An O atom (bonded to 4 Zn at 1.94 to 2.01 Å) in amorphous In-Zn-O with In:Zn = 1:2 (defect-free, quenched sample 5) was studied in r2SCAN meta-GGA (remark: such values missed their lab check; a learned potential made the glass), where its ¹⁷O quadrupolar coupling constant C_Q equals 2.08 MHz and its asymmetry parameter η of the electric field gradient tensor equals 0.86. Within r2SCAN+rVV10, the band of the N-H stretch of weakly hydrogen-bonded NH bonded to two Si (3 modes per cell) at the reacting site before the step N-H* + HfI4 → N-HfI3* + HI on β-Si3N4(0001) with 6.0 NH2 and 6.0 NH per nm² (1.5 nm² cell) (remark: such values missed their lab check in r2SCAN+rVV10; rough for a hydrogen-bonded group) is found to have a 0→1 transition wavenumber (Morse oscillator estimate) of 3222 cm-1.